C16H24MnN6O10S4 (P-1, no. 2) was studied in r²SCAN with spin–orbit coupling, where its MAE/V equals 0.0030 MJ/m³ and its MCA energy equals 0.011 meV per magnetic atom.
Cd6 Fe1 O8 (I4/mmm, no. 139) was studied in r²SCAN with spin–orbit coupling, where its MAE/V equals 0.76 MJ/m³, its MCA energy equals 0.95 meV per magnetic atom, its anisotropy field B_a equals 8.2 T, its magnetic hardness parameter κ equals 4.19 and its theoretical maximum energy product equals 11 kJ/m³.
Within r²SCAN with spin–orbit coupling, C1 Cr3 (Cmcm, no. 63) is found to have a MAE/V of 0.53 MJ/m³ and a MCA energy of 0.045 meV per magnetic atom.
Ti4Co2Pt3 (P-3m1) was studied in r²SCAN with spin–orbit coupling, where its MAE/V equals 0.19 MJ/m³ and its MCA energy equals 0.078 meV per magnetic atom.
Within r²SCAN with spin–orbit coupling, Gd1 Rb1 Se4 (P4/nbm, no. 125) is found to have a MAE/V of -0.32 MJ/m³ and a MCA energy of -0.34 meV per magnetic atom.
Within r²SCAN with spin–orbit coupling, ZrV2Fe9 (R-3m) is found to have a MAE/V of -0.091 MJ/m³ and a MCA energy of -0.0083 meV per magnetic atom.
Within r²SCAN with spin–orbit coupling, Fe8 Nb3 Sn1 (P3m1, no. 156) is found to have a MAE/V of -0.43 MJ/m³ and a MCA energy of -0.055 meV per magnetic atom.
Within r²SCAN with spin–orbit coupling, Al2 Mn1 Zn1 (I-4m2, no. 119) is found to have a MAE/V of 0.018 MJ/m³ and a MCA energy of 0.0062 meV per magnetic atom.
Fe4 Pd4 Pt1 (I4/mmm, no. 139) was studied in r²SCAN with spin–orbit coupling, where its MAE/V equals 0.90 MJ/m³, its MCA energy equals 0.18 meV per magnetic atom, its anisotropy field B_a equals 1.7 T, its magnetic hardness parameter κ equals 0.79 and its theoretical maximum energy product equals 362 kJ/m³.
Al5 Co2 Zr3 (P4/mbm, no. 127) was studied in r²SCAN with spin–orbit coupling, where its MAE/V equals -0.032 MJ/m³ and its MCA energy equals -0.016 meV per magnetic atom.
Ir1 Ni3 Rh4 (C2/m, no. 12) was studied in r²SCAN with spin–orbit coupling, where its MAE/V equals 0.41 MJ/m³, its MCA energy equals 0.052 meV per magnetic atom, its anisotropy field B_a equals 1.8 T, its magnetic hardness parameter κ equals 1.28 and its theoretical maximum energy product equals 62 kJ/m³.
double perovskite Ba2LuOsO6 was studied in r²SCAN with spin–orbit coupling, where its MAE/V equals 2.16 MJ/m³ and its MCA energy equals 1.9 meV per magnetic atom.
Se3 Ti1 Zr1 (C2/m, no. 12) was studied in r²SCAN with spin–orbit coupling, where its MAE/V equals 0.019 MJ/m³ and its MCA energy equals 0.013 meV per magnetic atom.
C1 Co2 In1 Ru1 (P4/mmm, no. 123) was studied in r²SCAN with spin–orbit coupling, where its MAE/V equals -1.89 MJ/m³ and its MCA energy equals -0.36 meV per magnetic atom.
Cl9 Mn2 Rb3 Sn1 (P-3m1, no. 164) was studied in r²SCAN with spin–orbit coupling, where its MAE/V equals -0.0052 MJ/m³ and its MCA energy equals -0.0068 meV per magnetic atom.
Fe2 Ga1 Pt1 (P4/mmm, no. 123) was studied in r²SCAN with spin–orbit coupling, where its MAE/V equals 0.21 MJ/m³ and its MCA energy equals 0.035 meV per magnetic atom.